Calculated properties

r2SCAN gives In2Sn (Fm-3m, no. 225) a per-atom electron population of the occupied In(5s) states of 1.4, an In 5s-band center vs. EF (occupied states) of -4.67 eV, a per-atom electron population of the occupied In(5p) states of 1.6, an In 5p-band center vs. EF (occupied states) of -3.71 eV, a per-atom electron population of the occupied Sn(5s) states of 1.4 and a Sn 5s-band center vs. EF (occupied states) of -7.39 eV.